Calculated properties

With r2SCAN, we obtain for rock salt Al0.75Sc0.25N with Si on 6.25% of the cation sites and compensating vacancies on 2.08% of the cation sites (stress-free, one quasi-random Al32Sc12Si3N48 cell) (remark: the same calculation in r2SCAN+rVV10 missed its lab check) a relative energy (wurtzite phase = 0) of 225.8 meV per formula unit.
With r²SCAN+rVV10, we obtain for ilmenite-type LaGaO3 (stress-free, space group R-3) (remark: not checked against measurements; the ilmenite-type cell is probably only metastable; the ilmenite-type cell's phonons weren't tested) an average La–ligand bond length of 2.395 Å, an effective coordination number (ECN) of lanthanum of 5.3, an average Ga–ligand bond length of 2.021 Å and an effective coordination number (ECN) of gallium of 5.9.
Calculations on H2O adsorbed on a clean 4H-SiC (11-20) slab (coverage 0.93 per nm², intact) with r²SCAN+rVV10 (remark: the search probably missed a loosely bound state; at best metastable, as a reacted form is lower in r2SCAN+rVV10) yield a shortest O-C bond length between adsorbate and surface of 1.61 Å and a largest adsorption-induced change in O-H bond length of 0.045 Å.
With r²SCAN+rVV10, we obtain for CO on the Si(100)-(2×1):H surface, one H on every dimer atom (coverage 0.85 per nm², intact) (remark: at best metastable, as a reacted form is lower in r2SCAN+rVV10) an adsorbate net charge from Bader analysis of -0.03 e and a ΔE_vac on adsorption of 0.01 eV.
Calculations on the gas-phase dissociative electron attachment e⁻ + ZnMeBr → ZnMe⁻ + Br with ωB97M-V//ωB97X-D3(BJ) (remark: not checked against measurements) yield a 0 K thermochemical limit for the reaction of 3.26 eV.
Calculations on the (210) cubic AlIr surface (space group Pm-3m) (outer planes as cut: Ir/Al/Ir/Al at depths of 0.0/0.7/1.3/2.0 Å) with rev-vdW-DF2 (remark: not checked against measurements) yield a surface energy γ (at mid-range chemical potentials) of 2.82 J/m^2, a surface energy γ (Al-poor limit) of 2.52 J/m^2 and a surface energy γ (Al-rich limit) of 3.11 J/m^2.
With B2GP-PLYP-D3(BJ)//ωB97X-D3(BJ), we obtain for the gas-phase dissociation GaH2Ph → GaH2 + Ph (remark: not checked against measurements) a ΔE_diss(0 K) of 3.81 eV.
Calculations on the gas-phase dissociative ionization e⁻ + Mo(tBu)Cl5 → MoCl5⁺ + tBu + 2 e⁻ with r²SCAN-D4//ωB97X-D3(BJ) (remark: not checked against measurements; the neutral has a lower form) yield a 0 K thermochemical limit for the reaction of 9.02 eV.
With CCSD(T)//ωB97X-D3(BJ), we obtain for the gas-phase dissociation CF3COF → CF3 + FCO (parent molecule: trifluoroacetyl fluoride) (remark: not checked against measurements) a ΔE_diss(0 K) of 3.86 eV.
With PBEsol ΔSCF on r²SCAN geometries, we obtain for a vacancy on the O sublattice in monoclinic HfO2 (space group P2_1/c) (charge 0, on the O site with 4 Hf at 2.14 to 2.25 Å, atom: O with 4 Hf at 2.11 to 2.29 Å, 2.5 Å from the defect) (remark: such values missed their lab check) an O 1s BE shift referenced to the same crystallographic site in the pristine host of 0.08 eV and an O 1s binding energy minus its site-averaged value in the defect-free lattice of 0.32 eV.
With r²SCAN+rVV10, we obtain for polar o-ZrO2 with 6.25% of the cations replaced by Ga and 1.56% of the O sites left vacant as compensation ((111) film at +2% biaxial strain, one quasi-random Zr30Ga2O63 cell, single domain, axis 1 the long one and 3 along the polarization as counted from fluorite) a frozen-ion piezoelectric stress coefficient e33 of 0.55 C m⁻², an e33 − e33^(0), with e33^(0) the clamped-ion term of -1.92 C m⁻² and a C33 at fixed internal atomic coordinates of 418 GPa.
With r²SCAN + T-matrix and Boltzmann transport, we obtain for Zr replacing In in rhombohedral GaInO4Zn (space group R3m) (ordered model, charge +1, no free-carrier scattering, 1e20 defects/cm³) (remark: this method missed its lab check on dopants that give free carriers; the defect's scattering is probably a little low; the change in the bonds probably reaches beyond the atoms calculated; the real, disordered material conducts heat much less well) a κ_L (⊥ c, 300 K) of 25.8 W/m·K and a lattice contribution to the thermal conductivity in the c direction at 300 K of 18.9 W/m·K.
With ωB97X-D3(BJ), we obtain for gaseous SnMe3(OAc)⁺ (doublet, cation of: (acetato)trimethyltin) a vibrational zero-point energy of 4.314 eV.
With transition-state theory on rev-vdW-DF2//r²SCAN+rVV10, we obtain for the reaction HfCl4 → HfCl3* + Cl* at a full inhibitor layer of (dimethylamino)trimethylsilane (bound by SiMe3(NMe2) + H* → SiC3H9* + C2H7N; 2.8 per nm²) on Cu2O(100) model of the Cu native oxide, with 5.6 bridging OH sites per nm² (1.43 nm² cell, gas at 10 Pa) (remark: not checked against measurements; a product has no bond to the surface, and might desorb; a surface atom is drawn up, over an unknown barrier; with estimated vibrations) a log10 of the backward rate constant (s⁻¹) at 250 °C of -7.8.
With RPBE, we obtain for the Ru monomer on Cu(100) with a quarter of the first-layer atoms replaced by Ir (remark: not checked against measurements; the adatom is metastable, as it's lower once it enters or rearranges the surface; the added element's arrangement is assumed) a hopping barrier along the easiest diffusion direction of 1.093 eV and an E_a (exchange mechanism, adatom with surface atom) of 0.374 eV.
Calculations on single Sb atom on freestanding monolayer h-BN with one B vacancy with r²SCAN+rVV10 (remark: this method missed its lab check; the top is a crossing of two electronic states) yield an energy at the penetration transition state, referenced to the free atom of -1.62 eV, an energy relative to bulk Sb at the transition state for passing through of 1.17 eV and a ΔE_TS for passing through the sheet (ref. adatom on pristine sheet) of -1.46 eV.
With PBEsol on HSE06 geometries, we obtain for interstitial H (charge +1; 1.5 Å into the amorphous Si3N4 from the interface at the metal face (0001) of Al0.25Ga0.75N; nearest its centre are H at 0.0 Å, N at 1.0 Å and Si at 2.3 Å) in a stack of Si3N4/Al0.25Ga0.75N structure with polar interfaces (remark: atoms' shifts narrowly missed their lab check; one small model of the interface) an initial-state N 1s XPS shift produced by the defect at a single atomic site 1.0 Å from its center of 2.34 eV, an initial-state Si 2p XPS shift produced by the defect at a single atomic site 2.3 Å from its center of 0.92 eV, an initial-state Si 2p XPS shift produced by the defect at a single atomic site 2.4 Å from its center of 0.87 eV, an initial-state Ga 2p XPS shift produced by the defect at a single atomic site 2.5 Å from its center of 0.80 eV, an initial-state N 1s XPS shift produced by the defect at a single atomic site 2.5 Å from its center of 0.50 eV and an initial-state N 1s XPS shift produced by the defect at a single atomic site 2.7 Å from its center of 0.62 eV.
Calculations on an extra Pb atom in amorphous Al2O3 (Fermi level at mid-gap) with PBEsol on r²SCAN geometries (remark: not checked against measurements; a learned potential made the glass; this method may prefer other sites) yield a ground-state charge state of 2 e.
With r2SCAN, we obtain for Cu on Ga's site in beta-Ga2O3 (space group C2/m) (on the Ga site with 6 O neighbours at a mean 2.00 Å, net spin 2 μB at charge 0 and 1 μB at charge -1) (remark: such barriers missed their lab check, and real ones can be far lower) a nonradiative electron capture barrier in the Marcus approximation, charge state 0 before capture of 0.04 eV.
Calculations on Al on C's site next to O on C's site in C (space group Fd-3m) (in its lowest form at each charge) with r2SCAN yield a charge-state transition level (+/0) referenced to the VBM of 0.52 eV, a ∂(ε(+1/0) − E_VBM)/∂P of 6 meV/GPa and a d[E_C − ε(+1/0)]/dP of 0 meV/GPa.
Calculations on As on Si's site next to a vacancy of O in α-quartz SiO2 (space group P3221) (net spin 1 μB at charge +2 and 0 μB at charge +1, in a metastable form at charge +2) with DD-r²SCAN (remark: such values missed their lab check) yield a vertical emission energy for recombination of a conduction band electron with the defect in charge state +2 of 6.75 eV, a vertical photoionization energy for electron emission from charge state +1 of 9.91 eV, a vertical PL energy, valence band hole captured by the defect at q = +1 of 0.67 eV and a vertical optical ionization energy, hole to the valence band, initial charge state +2 of 3.83 eV.
Calculations on the reaction CH2OH* → CH2* + OH* on Si-terminated MnP-type RhSi(011) (axes b < a < c) with optB88-vdW//rev-vdW-DF2 (remark: the same calculation in rev-vdW-DF2 missed its lab check) yield an activation barrier relative to the adsorbed reactant of 0.43 eV.
Calculations on an O atom (bonded to 1 In and 3 Zn; 3.05 Å from the defect) at an O vacancy holding one H (charge +1; as H on metal; the missing O was bonded to 3 In and 1 Zn; nearest metals Zn at 1.9 Å, In at 2.2 Å, In at 2.6 Å, In at 2.7 Å and Zn at 2.7 Å) in amorphous oxide of In and Zn in the atomic ratio 1:1 with r2SCAN (remark: such values missed their lab check; a learned potential made the glass) yield a ¹⁷O QCC (C_Q) of 4.24 MHz and an electric-field-gradient (EFG) asymmetry η of 0.21.
Calculations on isolated Nb atom on defective free-standing ML 1T-PtS2 (one V_S, upper S sublayer) (at the transition state for passing through) with r²SCAN+rVV10 yield an E_def(sheet) of 2.38 eV.